Task: estimate the PBEsol on r2SCAN+rVV10 geometries result for a free-standing (111) film of 6 cation layers cut from polar orthorhombic (Pca21) HfO2 (polar axis c, 1×2 cell, with 2 × (OH⁻ added on the positive face and H⁺ added on the negative face), doped with 2 Y for Hf and 1 O vacancy per 90 Å² cell, dopants in the outermost cation layer at the polarization's negative face) (remark: the same calculation in r2SCAN+rVV10 missed its lab check).
Answer: yttrium segregation energy with respect to the slab center (negative values favor segregation) -1.183 eV per Y

Task: estimate the G0W0@ωB97X-D3(BJ)//ωB97X-D3(BJ) result for gaseous Pt(OH)(hfac) (name: (hexafluoroacetylacetonato)(hydroxo)platinum) (remark: not checked against measurements).
Answer: binding energy of the occupied level numbered 13 from the HOMO, degenerate sets counted once 16.4 eV, binding energy of the occupied level numbered 14 from the HOMO, degenerate sets counted once 16.4 eV, binding energy of the occupied level numbered 15 from the HOMO, degenerate sets counted once 16.7 eV, binding energy of the occupied level numbered 16 from the HOMO, degenerate sets counted once 17.2 eV, binding energy of the occupied level numbered 17 from the HOMO, degenerate sets counted once 17.2 eV and binding energy of the occupied level numbered 18 from the HOMO, degenerate sets counted once 17.4 eV

Task: estimate the ωB97M-V/SMD//B3LYP-D4 result for the first transition state in the aqueous cleavage of the Si-P bond of Si(OH)3-PH2 (a cluster model of phosphorus-doped silicon) by HF (3 further explicit waters, etchant at 1 mol/L, associative path; at this point: Si-F forms and 2 H transfers).
Answer: Wiberg index of the scissile Si–P bond to the leaving group 0.87, net atomic charge of the silicon centre from intrinsic atomic orbitals 1.64 e, IAO charge q(P) of the leaving atom -0.20 e and Wiberg bond index of the forming Si–F bond 0.24

Q: What does LAK on r2SCAN geometries give for an O atom (bonded to 3 Ga; 2.64 Å from the defect) at interstitial H (charge +1; as a hydroxyl; nearest metals Ga at 2.4 Å, Ga at 2.5 Å, Ga at 2.7 Å, Ga at 2.7 Å and In at 3.5 Å) in amorphous In-Ga-O with In:Ga = 1:5 (remark: such values missed their lab check; a learned potential made the glass; includes a lasting rearrangement of the glass)?
A: The oxygen-17 quadrupolar coupling C_Q is 4.81 MHz.

Task: estimate the ωB97M-V/SMD//B3LYP-D4 with 12 explicit outer waters result for the monoanion [WO2(C6H5O)(OH)2]⁻ in water solution (trigonal bipyramidal, singlet, ligand bound by 1 phenolic O; ligand, in any protonation state: phenolate).
Answer: sum of IAO charges on the outer-shell water molecules -0.22 e

Task: estimate the HSE06 on r2SCAN geometries result for a Ga atom (bonded to 4 O; 3.86 Å from the defect) at an O vacancy (charge +2; the missing O was bonded to 2 In and 1 Ga; nearest metals In at 2.3 Å, Ga at 2.7 Å, In at 2.8 Å, Ga at 3.1 Å and Ga at 3.3 Å) in amorphous indium gallium zinc oxide with an atomic ratio of In:Ga:Zn = 1:4:1 (remark: such values missed their lab check; a learned potential made the glass).
Answer: C_Q(⁷¹Ga) -14.8 MHz

Q: What does DD-r2SCAN + one-dimensional multiphonon theory with HSE06 coupling give for the complex formed by a Si monovacancy and a P-on-Si substitution in 4H-SiC (on the hexagonal site of Si and the quasi-cubic site of Si, net spin 1 μB at charge -2 and 0 μB at charge -3) (remark: such values missed their lab check badly, and real capture can be far faster)?
A: The direct non-radiative multiphonon capture cross-section for electrons at room temperature, defect initially in charge state -2 is 1.6e-20 cm².

Task: estimate the r2SCAN ΔSCF on r2SCAN+rVV10 geometries result for a surface Zn atom (bonded to 4 O; 1.3 Å below the adsorbate-free surface's top heavy atom; one of 3 alike) beside intact adsorbed Hf(NMe2)4 on hydroxylated wurtzite ZnO(0001) (5.6 bridging OH/nm²) (coverage 0.92 per nm²) (remark: its lab check passed, but had no case like this; the slab has an unscreened polarization field; the slab's own field lowers the top's lines by roughly 0.2 eV against the substrate's; a bond of the surface opens; less sure, as electrons probably drifted into a level that the hole pulls down).
Answer: Zn 2p3/2 core-level shift with respect to the substrate line 0.48 eV

Q: What does r2SCAN+rVV10//rev-vdW-DF2 give for TiF4(g) + 4 SiCl4(g) + 8 H2(g) → TiSi2(s) + 2 SiF2(g) + 16 HCl(g) (remark: this method missed its lab check, putting depositions too far uphill)?
A: The ZPE-uncorrected reaction energy (electronic energies only) is 15.49 eV, the Gibbs free energy of reaction at 200 °C and 1 bar partial pressure of each gas is 11.34 eV, the Gibbs free energy of reaction at 300 °C and 1 bar partial pressure of each gas is 10.49 eV and the Gibbs free energy of reaction at 400 °C and 1 bar partial pressure of each gas is 9.65 eV.

Task: estimate the r2SCAN result for interstitial H in amorphous In-Si-O with an In/Si atomic ratio of 14/1 (charge +1, as a hydroxyl whose O is bonded to In at 2.17 Å, In at 2.17 Å, In at 2.19 Å, with the next O 1.53 Å from H) (remark: a learned potential made the glass; this method's wavenumbers just missed their lab check).
Answer: harmonic O-H stretching frequency 2800 1/cm, bond length d(O-H) 1.012 angstrom and H Bader charge 0.65 e

Task: estimate the RPBE on r2SCAN geometries result for Li diffusing by the vacancy mechanism in AuAl2 (Fm-3m, No. 225) (on Al's site, paired with a vacancy of Al, rich limits set by the pure elements or spontaneous vacancies, ignoring other compounds) (remark: the same calculation in r2SCAN missed its lab check; diffusion in real samples may be far faster).
Answer: activation energy for diffusion including vacancy formation in the gold-rich limit 1.72 eV and activation energy for diffusion including vacancy formation in the aluminum-rich limit 2.35 eV

Task: estimate the HSE06 on r2SCAN+rVV10 geometries result for B3-type ZnO with cation-site occupancies of 8.33% Li and 8.33% Y (stress-free, one quasi-random Zn40Li4Y4O48 cell) (remark: not checked against measurements).
Answer: relative energy (wurtzite phase = 0) 23.1 meV per formula unit